Computed values

crystal & space group & system & method & remark & result \\
\hline
beta-Ga$_2$O$_3$ & C2/m & Li$_{Ga}$–Fe$_{Ga}$, charge -2, spin 5/2, on the Ga site with 6 O at a mean 2.00 Å and the Ga site with 6 O at a mean 2.00 Å, about C1 symmetry, nucleus: O with 2 Ga at 1.82 to 1.92 Å and 1 Fe at 2.03 Å, 2.03 Å from the atom with the most spin & PBEsol on HSE06 geometries & - & isotropic part of the ¹⁷O hyperfine tensor -13.3 MHz; uniaxial hyperfine constant b of the oxygen-17 nucleus (A∥ = a + 2b) -2.21 MHz; ¹⁷O quadrupole coupling constant 4.22 MHz; atomic spin population (Voronoi partitioning) 0.127 electrons \\
WSi$_2$ & I4/mmm & freestanding 3.12 nm (001) film, 24 atomic layers, Si termination top and bottom, bulk-truncated d$_{12}$(Si–W) = 1.29 Å & r²SCAN & - & electronic density of states at the Fermi energy, N(E$_F$) 0.113 states/(eV atom) \\
reaction H$_2$O + Cd(OH)(TeH)(H$_2$O)$_2$ → Cd(OH)$_2$(H$_2$O)$_2$ + TeH$_2$ in aqueous solution & - & non-ionized species at 1 mol·L⁻¹ in pure water, solvent not modeled explicitly & PBE0-D3(BJ)/SMD//B3LYP-D4 & checked against only a few measurements & change in Gibbs energy on reaction at 25 °C 109.5 kJ mol⁻¹ \\
gas-phase reaction SnCl3(NSi2H6) → SnCl3 + NSi2H6 & - & NSi2H6: disilylamido & a collision-limit estimate on r2SCAN-D4//PBE0-D3(BJ) & not checked against measurements & maximum possible log10 k∞ at 400 °C, k∞ in s⁻¹ -2.6 \\
AlN(0001), with NH2 on three in four of the top Al atoms and NH3 on the rest, then modified (NH2 replaced by F: 1.0 per nm²) & - & recoil ejection of F from the surface, PKA: F with 1 F–Al bond to the surface, depth from topmost atom: 0.80 Å, E$_{PKA}$ = 9.106 eV, direction: outward normal, cell: 1.00 nm², temperature: 0 K, one trajectory & r2SCAN molecular dynamics & - & displacement of F along the outward surface normal after 5.73 fs 0.54 Å; displacement of F along the outward surface normal after 11.92 fs 1.07 Å; displacement of F along the outward surface normal after 17.45 fs 1.52 Å; displacement of F along the outward surface normal after 24.54 fs 2.06 Å; displacement of F along the outward surface normal after 30.85 fs 2.51 Å; displacement of F along the outward surface normal after 38.91 fs 3.04 Å \\
BN & F$\bar{4}$3m & cleavage along the (100) plane, cleaved between atomic layers 0.90 Å apart, one surface B-terminated and the other N-terminated & r2SCAN+rVV10 on r2SCAN geometries & not checked against measurements & peak cohesive stress in unrelaxed cleavage, approximated by the stress at r2SCAN's peak-stress opening 188.6 GPa \\
TaN & P$\bar{6}$m2 & one added atom of antimony, in a N site, the original N pushed off it & r²SCAN & - & Bader charge on Sb -0.35 e; atomic magnetic moment of antimony 0.06 μB; V$_{rel}$ 31.0 Å^3; nearest Sb–N separation 2.12 Å; nearest Sb–Ta separation 2.44 Å \\
amorphous SiO2 with 4.1 Si-CH3 per nm² & - & one impact of a neutral 5 eV H atom, incident along the normal, aimed at a point 0.1 Å from the highest Si atom, on a line that passes 1.28 Å from H 1.7 Å above the top and 1.40 Å from C 0.8 Å above the top, slab at 0 K, at the moment of the greatest force on the projectile & RPBE on r2SCAN geometries & not checked against measurements; one trajectory, not a mean; a learned potential made the glass & PE vs. resting slab + distant projectile 4.17 eV \\
Ru(C6H6)(chd) adsorbed on Ru(10-15) precovered with 5.9 NH per nm² & - & 1.69 nm² cell, chd: 1,3-cyclohexadiene & optB88-vdW//rev-vdW-DF2 & the same calculation in rev-vdW-DF2 missed its lab check on clean surfaces; the layer rearranges into a higher form than its reference, and a lower one may exist; the search may have missed a lower arrangement of the layer & chemisorption or physisorption energy (negative if bound) -2.12 eV \\
rhombohedral LaAlO$_3$ & R$\bar{3}$c & Ag$_{Al}$ center & HSE & - & nearest-neighbour Ag–O distance, charge state -1 2.08 Å; off-center displacement of Ag (charge state -1) 0.00 Å; nearest-neighbour Ag–O distance, charge state -2 2.09 Å; off-center displacement of Ag (charge state -2) 0.43 Å \\
surface reaction OC(O)CFO_ads → CFC(O)O_ads + O_ads on single-crystal Ir(100) & - & - & rev-vdW-DF2 & this method missed its lab check & forward activation barrier from the adsorbed reactant 0.82 eV \\
V$_2$AlC & P6$_3$/mmc & O$_{i}$ diffusion, at the highest saddle for 3D diffusion, O coordinated by 6 V, host C displaced off lattice sites & r²SCAN & rough, from a coarse k-mesh & V$_{rel}$ 8.0 Å^3 \\
amorphous In-Ga-Zn-O (In:Ga:Zn = 1:3:6) & - & O atom (bonded to 2 In and 2 Zn at 1.98 to 2.33 Å), melt-quench model no. 5, without defects & r²SCAN & such values missed their lab check; a learned potential made the glass & C_Q (e²qQ/h) of ¹⁷O 3.94 MHz; asymmetry parameter of the nuclear quadrupole interaction 0.80 \\
product complex of the gas-phase silylation Co(EtCp)2 + SiH4 → Co(EtCp)(SiH3) + EtCpH & - & doublet; EtCpH: 1-ethylcyclopentadiene & r2SCAN-D4//ωB97X-D3(BJ) & not checked against measurements & enthalpy minus the summed enthalpies of the isolated reactants, all at 298 K 28.6 kJ mol⁻¹ \\
amorphous In-Ga-Zn-O (In:Ga:Zn = 3:1:2) & - & Zn atom (bonded to 4 O; 3.81 Å from the defect) at interstitial H (charge -1; as a hydroxyl; nearest metals Zn at 2.4 Å, Zn at 2.5 Å, Ga at 2.9 Å, Ga at 3.2 Å and In at 3.3 Å) & LAK on r2SCAN geometries & such values missed their lab check; a learned potential made the glass; it may ionize in a larger cell; metals trap two of the electrons, and in HSE06 such forms are almost never as stable as charge +1; includes a lasting rearrangement of the glass & ⁶⁷Zn quadrupolar coupling constant C_Q 13.8 MHz \\
palladium segregated at the Cu(111)∥N-terminated wz-AlN(000$\bar{1}$) coincidence interface & - & 1 solute per 0.72 nm², 13:9 surface unit cell match, twist angle 13.9°, AlN strain -2.2% and -2.2% & r²SCAN & not checked against measurements; an idealized interface, with no sites tried inside the AlN; the cell's two interfaces act on each other across the thin layer; the fracture surfaces are metastable; the conductor would break within itself first; includes a transfer of charge that parted faces wouldn't have & ΔE$_{seg}$^s, bulk Cu substitutional site → AlN fracture surface (negative if segregation is favored) 0.39 eV \\